Computed values

DLPNO-CCSD(T)/CBS//B3LYP-D4 plus ωB97M-V/SMD solvation run on Si–N bond cleavage by aqueous OH⁻ in the silicon nitride cluster model Si(NH₂)₃-NH₂, 1 further explicit water, etchant at 1 mol/L, associative path (remark: this method missed its lab check; with so few waters the barrier may be far off; ωB97M-V's Si-N barriers are far below those from measured etch rates) finished: overall free-energy barrier ΔG‡ (25 °C, largest climb from the reactants or any earlier minimum) = 63.1 kJ mol⁻¹, log10 of the Eyring rate constant per bond (s⁻¹) at 25 °C and 1 M etchant = 1.7